When Pb6Se2STe3 in Cm is calculated with r²SCAN, the density is 7.952 g/cm3, the average nearest-neighbor distance is 3.090 Å, the a is 23.20 Å, the unit-cell parameter b is 4.472 Å, the length of lattice vector c is 7.753 Å and the conventional unit-cell parameter β is 109.5 °. We ran PBE on AlGaIn₆Te₈ in Amm2 and found that its mixing enthalpy with respect to Cmcm In₃GaTe₄ and Cmcm In₃AlTe₄ is 0.076 meV per atom.